{"compound": "intermetallic LaTa2Fe3", "space_group": "P4/mmm", "system": "no spin", "method": "r2SCAN", "calculated band gap [eV]": 0.00}
{"compound": "Cu2CdSiS2Se2", "space_group": "Fmm2", "method": "PBEsol", "calculated band gap [eV]": 0.73}
{"compound": "PbHg2S3", "space_group": "P3m1", "system": "on the lattice of PbCd2S3", "method": "r2SCAN", "calculated band gap [eV]": 0.76}
{"compound": "intermetallic Fe3Zn", "space_group": "Immm", "method": "optPBE-vdW", "calculated band gap [eV]": 0.00}
{"compound": "BaCaSeTe", "space_group": "P2/m", "system": "Pm order with 67% unlike pairs", "method": "PBEsol", "calculated band gap [eV]": 1.40}
{"compound": "Ti2AlC MAX phase", "system": "+2% uniaxial strain along [0001], other dimensions held", "method": "WC", "calculated band gap [eV]": 0.00, "experiment": "unstrained Ti2AlC (MAX phase, P63/mmc): band gap = 0 eV (a metal, no gap)"}
{"compound": "intermetallic Ti2VNi3", "space_group": "R-3m", "system": "+1% uniaxial strain along [1-100]", "method": "vdW-DF2", "calculated band gap [eV]": 0.00}
{"compound": "ordered Hf0.5Zr0.5S0.25Se1.75", "space_group": "P3m1", "system": "+3% biaxial strain in the (0001) plane", "method": "r2SCAN", "calculated band gap [eV]": 0.79}
{"compound": "scandium bismuth selenide (ScBiSe3)", "space_group": "P21/m", "method": "HSE12", "calculated band gap [eV]": 1.75}
{"compound": "Cr3Ir", "space_group": "Pm-3n", "method": "rMS-RPBEl", "calculated band gap [eV]": 0.00, "experiment": "band gap = 0 eV (a metal, no gap)"}
{"compound": "NbS", "space_group": "P-6m2", "method": "HISS", "calculated band gap [eV]": 0.00}
{"compound": "scandium telluride (Sc2Te3)", "space_group": "Fddd", "system": "+3.6% shear strain between [100] and [001]", "method": "GAM", "calculated band gap [eV]": 0.26}
{"compound": "cesium potassium uranium bromide (CsKUBr6)", "space_group": "F-43m", "system": "+0.5% biaxial strain in the (111) plane", "method": "PBEsol", "remark": "doubtful", "calculated band gap [eV]": 0.00}
{"compound": "intermetallic Ti3Pd2PtIn3", "space_group": "P-62m", "system": "+3.6% uniaxial strain along [0001]", "method": "PBEsol", "calculated band gap [eV]": 0.00}
{"compound": "yttrium lutetium tantalum oxide (YLu2TaO7)", "space_group": "Cmcm", "system": "+0.75% biaxial strain in the (001) plane", "method": "HSE06", "calculated band gap [eV]": 5.03}
{"compound": "Cl", "space_group": "I-43m", "method": "HSE06+D3", "calculated band gap [eV]": 3.64}
{"compound": "C6H10O6", "space_group": "C2", "method": "rVV10", "calculated band gap [eV]": 4.08}
{"compound": "intermetallic ZrTiV3Ni", "space_group": "R3m", "system": "on the lattice of ZrTiV3Ir", "method": "r²SCAN+rVV10", "calculated band gap [eV]": 0.00}
{"compound": "C6H2B2Cl2O4", "space_group": "P-1", "system": "at 4 GPa", "method": "TASK", "calculated band gap [eV]": 3.78}
{"compound": "Ag3VS3Te", "space_group": "R3m", "method": "HSE12s", "calculated band gap [eV]": 1.73}
{"compound": "copper oxide (CuO)", "space_group": "C2/m", "method": "r2SCAN", "calculated band gap [eV]": 0.00}
{"compound": "intermetallic CoInSn", "space_group": "F-43m", "method": "HSE06", "calculated band gap [eV]": 0.00}
{"compound": "cadmium tin sulfide (Cd2SnS3)", "space_group": "P-3m1", "method": "BEEF-vdW", "calculated band gap [eV]": 0.25}
{"compound": "Cu6V2S4TeSe3", "space_group": "Cm", "system": "+1% biaxial strain in the (001) plane, other dimensions held", "method": "r²SCAN0", "calculated band gap [eV]": 2.46}